Fr<sub>3</sub>AmF<sub>8</sub> (I4/mmm, no. 139) by r2SCAN -> formation energy -3.1 eV per atom
Ti<sub>3</sub>Nb<sub>2</sub>Mo<sub>3</sub> (Immm, no. 71) by r2SCAN -> formation energy 0.0 eV per atom